DFT results

Task: estimate the DFT-PBEsol result for a neutral O interstitial defect in La3Pt2Zn4 (C2/m, No. 12) (periodic cell with 27 atoms).
Answer: density of states within about 0.4 eV of the Fermi level 0.629 states/eV per atom

Task: estimate the SOGGA result for the (11-20) surface of Zr4CuC2N (R-3m, No. 166) (d_slab = 4.9 Å).
Answer: density of states within about 0.2 eV of the Fermi level 0.541 states/eV per atom

Task: estimate the DFT-PBEsol result for Cs2PbF6 (P-3m1, No. 164).
Answer: shear modulus (Hill average) 10.06 GPa, Young's modulus (Hill average) 26.14 GPa, elastic constant C11 38.70 GPa, elastic constant C12 16.73 GPa and elastic constant C13 14.61 GPa

Q: What does DFT-r2SCAN give for Se substituting for P in ZnSnPSb (Cc) (1 in 8)?
A: The calculated widest gap near the Fermi level is 0.347 eV and the calculated gap between filled and empty levels is 0.000 eV.

Task: estimate the r²SCAN+SOC result for the (100) surface of CaBe2Ge2-type SrPd2Sb2 (d_slab = 13.9 Å).
Answer: work function 4.07 eV

Q: What does DFT-r2SCAN give for the (100) surface of Ba5Sr4 (I4/mmm) (14.3 Å film)?
A: The work function is 2.37 eV.

Task: estimate the DFT-HSE06 result for Cd substituting for In in Ti2InN (P63/mmc) (1 in 8).
Answer: density of states within about 0.4 eV of the Fermi level 0.398 states/eV per atom

Task: estimate the DFT-r2SCAN result for Mg4Nb4Fe3RuNi4 (P-43m, No. 215).
Answer: density 7.276 g/cm³, mean distance to the nearest neighbour 2.604 Å, lattice constant a 6.054 Å, mean distance from Ru to its 8 nearest neighbours 2.649 Å and mean distance from Fe to its 8 nearest neighbours 2.612 Å

Task: estimate the DFT-HSE06 result for the (11-20) surface of Cu6Al (R-3m, No. 166) (d_slab = 5.2 Å).
Answer: calculated band gap 0.00 eV

Task: estimate the DFT-PBEsol result for Ba2In3Bi2 (C2/m, No. 12).
Answer: shortest distance between two atoms 2.965 Å

Task: estimate the DFT-HSE06 result for Sn substituting for Sb in Zr5FeSb3 (P63/mcm) (1 in 12).
Answer: density of states within about 0.4 eV of the Fermi level 0.489 states/eV per atom, spin polarisation near the Fermi level 12.48 %, net spin moment of the cell 6.162 μB and largest spin moment on one atom 2.522 μB

Q: What does DFT-r2SCAN give for Sb incorporated on the Bi sublattice in Sc4BBi2 (I4/mmm, No. 139) (1 of 10 replaced)?
A: The lattice constant a is 4.600 Å, the lattice constant c is 15.07 Å, the mean distance from the doped site to its 9 nearest neighbours is 3.154 Å and the change in volume per atom is -0.436 %.

Task: estimate the r²SCAN+rVV10 result for the (10-11) surface of V2WMo2 (R-3m, No. 166) (d_slab = 7.2 Å).
Answer: surface energy 3.77 J/m²

Task: estimate the BEEF-vdW result for Sc6As2SeS3 (C2, No. 5).
Answer: calculated band gap 0.00 eV

Q: What does TASK give for the (100) surface of Li3UO4 (I4/mmm, No. 139) (d_slab = 4.4 Å)?
A: The electron affinity is 1.22 eV.

Task: estimate the HSEsol result for the (100) surface of Zr3CoSi2 (Pnma, No. 62) (d_slab = 10.5 Å).
Answer: density of states within about 0.2 eV of the Fermi level 0.440 states/eV per atom